compound; symmetry; case; functional; γ_surf [J/m²]
YSn2; Cmcm; (001) facet, half a plane of YSn2 termination above YSn2; r2SCAN meta-GGA; 0.99
BaGeSi3O9; P-6c2; (11-20) facet, half a plane of Si2O6 termination above Si; r2SCAN meta-GGA; 1.72
HfS2; P2_1/m; (001) facet, S termination above Hf; r2SCAN meta-GGA; 0.28
CaBiRuO6; P-31c; (0001) facet, half a plane of Ca termination above 3 O; r2SCAN meta-GGA; 0.79